compound & symmetry & case & method & result \\
\hline
Sr2AuZn3 & Imm2 & - & r2SCAN meta-GGA & density of states N(E) averaged over approximately E$_{F}$ ± 0.4 eV 0.592 states/eV per atom \\
Sn$_{5}$Ge$_{9}$Si$_{2}$ & Cm & - & r2SCAN meta-GGA & density of states N(E) averaged over approximately E$_{F}$ ± 0.4 eV 0.075 states/eV per atom \\
rock-salt TiN & - & substitutional rhodium impurity at the titanium site (RhTi), 1 of 16 replaced & vdW-DF3-opt2 & density of states N(E) averaged over approximately E$_{F}$ ± 0.4 eV 0.484 states/eV per atom \\
Fe$_{8}$Pt$_{3}$Ni intermetallic & Pmmm & neutral missing platinum atom (VPt) (next to 10 Fe and 2 Ni), 48-site supercell & r2SCAN meta-GGA & density of states N(E) averaged over approximately E$_{F}$ ± 0.4 eV 0.672 states/eV per atom; spin polarisation near the Fermi level -64.32 %; net μ$_{spin}$ per cell 103.1 μ_B; max. atomic spin moment m$_{s}$ 3.175 μ_B \\
Ca$_{2}$LaCu$_{4}$Ga$_{2}$ intermetallic & C2/m & neutral missing gallium atom (VGa), 27-site supercell & TM & density of states N(E) averaged over approximately E$_{F}$ ± 0.4 eV 0.606 states/eV per atom \\
Nb6Mo5Co & C2/m & neutral Co-on-Nb antisite (next to 1 Co and 7 Mo), 24-atom cell & HSE06 hybrid DFT & density of states N(E) averaged over approximately E$_{F}$ ± 0.4 eV 0.582 states/eV per atom; spin polarisation near the Fermi level 9.93 %; net μ$_{spin}$ per cell 4.42 μ_B; max. atomic spin moment m$_{s}$ 2.172 μ_B \\
IrAg2Zn5 & C2/m & neutral N interstitial, 32-atom cell & vdW-DF-cx & density of states N(E) averaged over approximately E$_{F}$ ± 0.4 eV 0.274 states/eV per atom \\
BeCdSi2P4 & Ama2 & - & HSE06 hybrid DFT & density of states N(E) averaged over approximately E$_{F}$ ± 0.4 eV 0.062 states/eV per atom \\
calcium copper nitride (Ca$_{2}$CuN$_{2}$) & I4/mmm & - & r2SCAN meta-GGA & density of states N(E) averaged over approximately E$_{F}$ ± 0.4 eV 0.601 states/eV per atom \\
Pt3TeSSe4 & P3m1 & - & r2SCAN-L & density of states N(E) averaged over approximately E$_{F}$ ± 0.4 eV 0.244 states/eV per atom \\
Ti$_{2}$Rh intermetallic & I4/mmm & - & rMS-RPBEl & density of states N(E) averaged over approximately E$_{F}$ ± 0.4 eV 0.582 states/eV per atom \\
zirconium tin silicide (Zr$_{5}$Sn$_{3}$Si) & P6$_{3}$/mcm & - & rMS-RPBEl & density of states N(E) averaged over approximately E$_{F}$ ± 0.4 eV 0.580 states/eV per atom \\